DFT results

InAl2PSb2 [P3m1]
functional: PET-MAD-S 1.6 (machine-learned potential)
shear modulus (Hill average): 27.05 GPa
Young's modulus (Hill average): 69.75 GPa
elastic constant C11: 90.44 GPa
elastic constant C12: 36.19 GPa
elastic constant C13: 32.68 GPa
elastic constant C33: 113.7 GPa

Ca4PNBr2 [P2/m]
functional: PET-OMAD-S (machine-learned potential)
shear modulus (Hill average): 29.54 GPa
Young's modulus (Hill average): 72.77 GPa
Poisson's ratio (Hill average): 0.232
longitudinal speed of sound in a polycrystal: 5.064 km/s
transverse speed of sound in a polycrystal: 2.992 km/s
elastic Debye temperature: 347.2 K

Zn2OSe [I-42d]
functional: PET-OMat-S (machine-learned potential)
shear modulus (Hill average): 32.51 GPa
Young's modulus (Hill average): 86.61 GPa
elastic constant C11: 108.9 GPa
elastic constant C12: 72.18 GPa
elastic constant C13: 74.55 GPa
elastic constant C33: 113.6 GPa

Ba2WMoO8 [I-4]
functional: PET-OMat-S (machine-learned potential)
shear modulus (Hill average): 22.71 GPa
Young's modulus (Hill average): 59.80 GPa
elastic constant C11: 86.09 GPa
elastic constant C12: 47.50 GPa
elastic constant C13: 37.72 GPa
elastic constant C33: 74.64 GPa